First-principles data

r²SCAN+rVV10 shifted to the HSE06 gap run on SrTe2F10 (space group C2/c, No. 15) finished: refractive index n (λ → ∞) = 1.64, optical permittivity ε_opt = 2.70, refractive index at 589 nm = 1.66, birefringence in the long-wavelength limit = 0.083, double refraction for 589 nm light = 0.089, V_d = 48
r²SCAN run on YScNi2Si4 (space group Amm2, No. 38) finished: reflectance at 450 nm = 48 %, reflectance at 550 nm = 51 %, reflectance at 633 nm = 47 %, reflectance at 650 nm = 47 %
r²SCAN run on Bi4V2O11 (space group P2_1, No. 4) finished: computed direct gap E_g,dir with spin-orbit coupling included = 2.89 eV
r²SCAN+rVV10 run on Ta2CSb2 (space group R-3m) finished: first-neighbor distance r(Ta–C) = 2.19 Å, first-neighbor distance r(Ta–Sb) = 2.97 Å
r²SCAN+U run on Ba3Nb2MoO9 (space group P-3m1) finished: elastic modulus c11 = 291 GPa, elastic modulus c12 = 105 GPa, elastic modulus c13 = 116 GPa, elastic modulus c33 = 284 GPa, elastic modulus c44 = 106 GPa, elastic modulus c14 = -15.2 GPa
r²SCAN+rVV10 run on Ba6RhN2Cl3 (space group C2/m) finished: computed band-gap energy = 1.63 eV
r²SCAN run on PbBi2O6 (space group P42/mnm) finished: interband imaginary permittivity ε″ at 3 eV = 2.4, interband imaginary permittivity ε″ at 5 eV = 3.4
r²SCAN+rVV10 run on PtC8H12S4 (space group P-1) finished: elastic modulus c44 = 10.3 GPa, elastic modulus c55 = 5.4 GPa, elastic modulus c66 = 7.9 GPa, elastic modulus c14 = -1.6 GPa, elastic modulus c15 = 0.8 GPa, elastic modulus c16 = -0.2 GPa